| crystal | case | functional | remark | shortest bond from adsorbate Hf to surface W [Å] |
|---|---|---|---|---|
| HfCl4 on the clean W-terminated WC(0001) surface | molecular adsorption, coverage 1.14 nm⁻² | vdW-DF2 | partly dissociated, with a bond stretched by over 18%; at best metastable, as a reacted form is lower in r2SCAN+rVV10 | 2.91 |